Calculated properties

According to GGA-PBEsol, ordered Mg0.5Zn0.5S [P-4m2, #115] has a transverse speed of sound in a polycrystal of 2.813 km/s and an elastic Debye temperature of 341.8 K. According to GGA-PBEsol, YLu3Pt4Sb4 [P-43m, #215] has a transverse speed of sound in a polycrystal of 2.164 km/s and an elastic Debye temperature of 254.4 K. According to GGA-PBEsol, wurtzite AlAs [P63mc] has a transverse speed of sound in a polycrystal of 3.215 km/s and an elastic Debye temperature of 375.4 K. When AlAs (sphalerite, F-43m) is measured, the Debye temperature is 417 K. According to GGA-PBEsol, Li2ZnCdAs2 [P-4m2, #115] has a transverse speed of sound in a polycrystal of 2.707 km/s and an elastic Debye temperature of 337.1 K. According to GGA-PBEsol, HgAlGaS4 [I-4, #82] has a transverse speed of sound in a polycrystal of 2.245 km/s and an elastic Debye temperature of 264.8 K. At the PET-OMAD-S (machine-learned potential) level, ordered KI0.25Cl0.75 [Pm-3m, #221] shows a transverse speed of sound in a polycrystal of 1.893 km/s and an elastic Debye temperature of 193.3 K. At the PET-OMAD-S (machine-learned potential) level, CoRu3Al4 [Im-3m, #229] shows a transverse speed of sound in a polycrystal of 3.767 km/s and an elastic Debye temperature of 534.5 K. At the PET-OMAD-S (machine-learned potential) level, RuOs3Al4 [Im-3m] shows a transverse speed of sound in a polycrystal of 2.989 km/s and an elastic Debye temperature of 418.8 K.